ReF$_6$ + AlH$_3$ → ReHF$_5$ + AlH$_2$F TS (ligand exchange, gas phase), multiplicity 2, step 1 of 2 by ωB97X-D3(BJ) → length of the Re–F bond that is cleaved in the reaction 1.94 Å, MBO of the Re–F bond that breaks in the reaction 0.67, length of the Al–H bond that is cleaved in the reaction 1.62 Å, MBO of the Al–H bond that breaks in the reaction 0.78, Re–H distance (bond formed in the reaction) 2.63 Å, MBO of the Re–H bond that forms in the reaction 0.17